Computed values

At the DFT-r2SCAN level, interstitial B in α-quartz SiO2 (P3221) (charge +3, C2 symmetry, local vibrational mode: the 3rd highest of 4, in a phonon gap) (remark: its lab check passed, but had no case like this) shows a harmonic wavenumber of 923 cm-1 and a harmonic wavenumber (¹⁰B in place of ¹¹B at the defect's B) of 933 cm-1. At the r2SCAN+rVV10 level, a gain peak (mostly the Si-H stretch of SiH2 bonded to Ge and Si) in the infrared difference spectrum (after less before, reacting groups only, field normal to the surface, 20 cm-1 line width) of the step Si2H6(g) → Si2H5* + H* (at two bonded surface atoms (bare Ge and bare Ge)) on otherwise hydrogen-terminated Si(110) surface (cell covering 1.3 square nanometres) (remark: the product may have lower forms) shows a harmonic wavenumber of 2161 cm-1. According to r2SCAN+rVV10, the band of the O-H stretch of OH bonded to two In (one mode per cell) at the reacting site before the step O-H* + SiMe3(NMe2) → O-SiMe3* + HNMe2 on hydroxylated bixbyite In2O3(111) surface with 3.4 bridging OH/nm² (cell covering 1.8 square nanometres) (remark: such values missed their lab check in r2SCAN+rVV10) has a harmonic wavenumber of 3801 cm-1, an anharmonic wavenumber (Morse estimate) of 3614 cm-1 and a harmonic wavenumber with D in place of H of 2768 cm-1. According to HSE06 at r2SCAN's lattice, a complex of a fluorine-on-carbon substitution and a boron-on-silicon substitution in 4H-SiC (P6_3mc, #186) (4H polytype, charge 0, Cs symmetry, local vibrational mode: the highest of 2, mostly of atoms other than the defect's B and F, in a phonon gap) (remark: its lab check passed, but had no case like this) has a harmonic wavenumber of 724 cm-1. At the DFT-r2SCAN level, the nitrogen interstitial in β-Ga2O3 (C2/m, #12) (charge +2, C1 symmetry, local vibrational mode: the highest of 2, mainly a stretch of O-N) (remark: its lab check passed, but had no case like this) shows a harmonic wavenumber of 1281 cm-1, a harmonic wavenumber (¹⁵N in place of ¹⁴N at the defect's N) of 1256 cm-1 and a harmonic wavenumber (¹⁸O in place of ¹⁶O at an O 1.30 Å from the defect's N) of 1255 cm-1. At the r2SCAN+rVV10 level, the band of the bend of CH bonded to two C (mixed with the C-C stretch of CH bonded to two C; bend of CH bonded to two C and Hf; the 3rd highest in wavenumber of 7 such; one mode per cell) at the reacting site after the step O-H* + Hf(MeCp)2Me(OMe) → O-Hf(MeCp)2(OMe)* + CH4 on α-Al2O3(0001) (hydroxylated, bridging OH: 15.3 nm⁻²) (cell covering 1.4 square nanometres) (remark: such values missed their lab check in r2SCAN+rVV10; the product may have lower forms) shows a harmonic wavenumber of 1067 cm-1. According to r2SCAN+rVV10, the band of the Sn-O stretch of OH bonded to Sn (mixed with the torsion of OH bonded to Sn; 6 modes per cell) on hydroxylated rutile SnO2(110), with 4.7 terminal OH and 4.7 bridging OH per nm² (cell covering 1.3 square nanometres) (remark: such values missed their lab check in r2SCAN+rVV10) has a harmonic wavenumber (intensity-weighted mean) of 544 cm-1 and a harmonic wavenumber with D in place of H of 531 cm-1. According to r2SCAN+rVV10, the band of the bend of SiH bonded to Ge (one mode per cell) at the reacting site after the step SiH3* → SiH* + H2(g) (at two bonded surface atoms (Ge-SiH3 and Ge-H)) on otherwise hydrogen-terminated Ge(110) surface (cell covering 1.4 square nanometres) (remark: the product may have lower forms) has a harmonic wavenumber of 540 cm-1 and a harmonic wavenumber with D in place of H of 393 cm-1. At the DFT-PBEsol level, the band of the Al-N stretch of NH2 bonded to Al (mixed with the motion of the slab's own bonds; one mode per cell) at the reacting site after the step N-H* + Hf(NEtMe)4 → N-Hf(NEtMe)3* + HNEtMe on NH2/H-terminated AlN(10-10) (one NH2 on each surface Al, one H on each surface N) (cell covering 0.9 square nanometres) (remark: the product may have lower forms) shows a harmonic wavenumber of 700 cm-1. At the DFT-r2SCAN level, a complex of the hydrogen interstitial and a magnesium-on-zinc substitution in InGaZnO4 (P2/m, #10) (Ga and Zn ordered in rows, charge +1, C1 symmetry, local vibrational mode: the 3rd highest of 3, a bend or wag of H across its bond to O) (remark: may lie within the host's longitudinal optical band) shows a harmonic wavenumber of 707 cm-1. According to rev-vdW-DF2, the band of the symmetric N-H stretch of weakly hydrogen-bonded NH2 bonded to Ga (6 modes per cell) on NH2/H-terminated GaN(10-10) (one NH2 on each surface Ga, one H on each surface N) (cell covering 1.0 square nanometres) has a harmonic wavenumber (intensity-weighted mean) of 3280 cm-1. At the ωB97X-D3(BJ) level, gaseous TeOCl2⁻ (doublet, anion of: dichlorooxotellurium) shows a harmonic wavenumber (mode 1 of 6 in ascending order) of 76 cm-1, a harmonic wavenumber (mode 2 of 6 in ascending order) of 92 cm-1, a harmonic wavenumber (mode 3 of 6 in ascending order) of 207 cm-1, a harmonic wavenumber (mode 4 of 6 in ascending order) of 251 cm-1, a harmonic wavenumber (mode 5 of 6 in ascending order) of 253 cm-1 and a harmonic wavenumber (mode 6 of 6 in ascending order) of 858 cm-1. At the DFT-r2SCAN level, a complex of a vacant silicon site and a carbon-on-silicon substitution in β-Si3N4 (charge -4, C1 symmetry, local vibrational mode: the highest of 2 found about its light atoms, mainly a stretch of N-C) (remark: the structure may be metastable in r2SCAN; further local modes may be missing) shows a harmonic wavenumber of 1688 cm-1, a harmonic wavenumber (¹³C in place of ¹²C at the defect's C) of 1657 cm-1 and a harmonic wavenumber (¹⁵N in place of ¹⁴N at an N 1.25 Å from the defect's C) of 1659 cm-1. According to DFT-r2SCAN, a complex of a tin-on-zinc substitution and a sulfur-on-oxygen substitution in wurtzite ZnO (charge +2, C3v symmetry, local vibrational mode: the 2nd highest of 2 found about its light atoms, 2-fold degenerate, in a phonon gap) (remark: its lab check passed, but had no case like this; further local modes may be missing) has a harmonic wavenumber of 326 cm-1 and a harmonic wavenumber (³⁴S in place of ³²S at the defect's S) of 319 cm-1. According to PBEsol at r2SCAN's lattice, a complex of the hydrogen interstitial and a strontium-on-zirconium substitution in baddeleyite (ZrO2) (charge -1, C1 symmetry, local vibrational mode: the highest of 2, mainly a stretch of O-H) (remark: the structure may be metastable in r2SCAN; rough, as the stretch pulls hard on its neighbours) has a harmonic wavenumber of 3189 cm-1. At the ωB97X-D3(BJ) level, gaseous SnHI⁺ (doublet, cation of: hydridoiodotin) shows a harmonic wavenumber (mode 1 of 3 in ascending order) of 251 cm-1, a harmonic wavenumber (mode 2 of 3 in ascending order) of 442 cm-1 and a harmonic wavenumber (mode 3 of 3 in ascending order) of 1764 cm-1.